{"compound": "monoclinic Tb3Rh7Si4", "space_group": "C2/m, #12", "system": "(20-1) slab", "method": "r2SCAN", "E_surf [J m⁻²]": 1.70}
{"compound": "orthorhombic Cu2CdGeTe2Se2", "space_group": "Fmm2, #42", "method": "r2SCAN", "enthalpy of formation [eV atom⁻¹]": -0.31}
{"compound": "AlGeO3", "space_group": "P-31m", "method": "HSE06", "computed Eg^dir [eV]": 5.04, "computed Eg (with SOC) [eV]": 5.04}
{"compound": "monoclinic Sr2O(CN2)", "space_group": "C2/c, #15", "method": "r2SCAN", "computed bandgap [eV]": 3.69}
{"compound": "tetragonal Na2BaSiS4", "space_group": "I-42m, #121", "system": "(110) slab", "method": "r2SCAN", "ionisation energy [eV]": 4.42}
{"compound": "cubic Cs2PdH6", "space_group": "Fm-3m, #225", "method": "r2SCANh", "computed bandgap [eV]": 4.35}
{"compound": "Fe15GaGe4", "space_group": "P4/mmm", "method": "r2SCAN", "maximum magnetic moment on an individual atom [Bohr magnetons]": 2.74, "saturation magnetization [T]": 1.82, "modulus of the electron spin polarization P(EF) [%]": 18, "min(E_non-FM) − EFM [meV per magnetic atom]": 45}
{"compound": "rhombohedral indium(III) fluoride (InF3)", "space_group": "R-3c, #167", "method": "the RPA on formation and cohesion (on r2SCAN's orbitals)", "cohesive energy E_coh from ACFDT-RPA [eV atom⁻¹]": 3.85, "experiment": "cohesive energy = 4.31 eV per atom (heats of formation)"}
{"compound": "rhombohedral KBaI3", "space_group": "R3c, #161", "method": "r2SCAN+rVV10", "rigidity modulus [GPa]": 3, "elastic modulus [GPa]": 8}
{"compound": "rhombohedral Sc6IrO12", "space_group": "R-3, #148", "method": "HSE06", "computed Eg^dir [eV]": 2.29}
{"compound": "C2H4O2SeS", "space_group": "Pc", "method": "r2SCAN+D4", "K0 [GPa]": 14}
{"compound": "monoclinic sodium orthothioborate (Na3BS3)", "space_group": "C2/c, #15", "method": "HSE06", "computed bandgap [eV]": 3.64}
{"compound": "cubic Cs2AgAlF6", "space_group": "Fm-3m, #225", "method": "DD-r2SCANH with spin-orbit coupling", "computed bandgap [eV]": 8.54}
{"compound": "rhombohedral Fe6Ga", "space_group": "R-3m, #166", "system": "(01-12) slab", "method": "r2SCAN", "E_surf [J m⁻²]": 2.36}
{"compound": "Mg2Mn3O8", "space_group": "C2/m", "system": "(100) surface", "method": "r2SCAN+U", "E_surf [J m⁻²]": 1.00}
{"compound": "monoclinic AgIn2AsSe2", "space_group": "Cm, #8", "method": "the RPA on the volume (on r2SCAN's orbitals)", "RPA equilibrium volume [A^3/atom]": 27.96}
{"compound": "MgZrO3", "space_group": "R3c", "method": "r2SCAN", "enthalpy of formation [eV atom⁻¹]": -3.39}
{"compound": "rhombohedral Mg5SeS4", "space_group": "R-3m, #166", "method": "AFQMC on cohesion (with the RPA's size correction)", "auxiliary-field QMC cohesive energy E_coh [eV atom⁻¹]": 3.94, "ratio of the correlation contribution to the total cohesive energy [%]": 32}
{"compound": "rhombohedral SrLaTe2", "space_group": "R-3m, #166", "method": "r2SCAN", "net spin moment [μ_B/atom]": 0.00}
{"compound": "orthorhombic NbNiAs", "space_group": "Pnma, #62", "method": "r2SCAN", "electron mean free path–resistivity product λρ_0 [10⁻¹⁶ Ω m²]": 48.1, "ρ0λ along the optimal transport axis [10⁻¹⁶ Ω m²]": 45.9, "ρλ figure of merit along the least favorable axis [10⁻¹⁶ Ω m²]": 51.8, "transport spin polarisation Pt (negative for minority spin) [%]": 0.00}
{"compound": "tetragonal MgGaAlSe4", "space_group": "I-4, #82", "method": "r2SCAN+rVV10", "rigidity modulus [GPa]": 22, "elastic modulus [GPa]": 55}
{"compound": "orthorhombic Cr3GeC", "space_group": "Cmcm, #63", "method": "r2SCAN", "density ρ [g/cm3]": 6.77, "energy above the lowest-energy combination of other phases [meV per atom]": -6, "atomization energy per atom [eV atom⁻¹]": 4.43, "total DOS at the Fermi energy [per eV per atom]": 0.45}
{"compound": "tetragonal CoGa2", "space_group": "P4/mmm, #123", "method": "r2SCAN", "remark": "the magnetic order is undecided", "maximum magnetic moment on an individual atom [Bohr magnetons]": 0.07, "saturation magnetization [T]": 0.02, "modulus of the electron spin polarization P(EF) [%]": 4, "min(E_non-FM) − EFM [meV per magnetic atom]": 0.0}
{"compound": "SiTe", "space_group": "Cmc21", "method": "AFQMC on cohesion (with the RPA's size correction)", "auxiliary-field QMC cohesive energy E_coh [eV atom⁻¹]": 3.62, "ratio of the correlation contribution to the total cohesive energy [%]": 50}